First-principles data

Q: What does PET-OMat-S (machine-learned potential) give for MgZnO₂ [Pm] ((010) in-plane biaxial strain of +1%)?
A: The energy relative to the unstrained structure is 1.363 meV atom⁻¹ and the average in-plane stress (σxx + σyy)/2 (tensile > 0) is 1.833 GPa.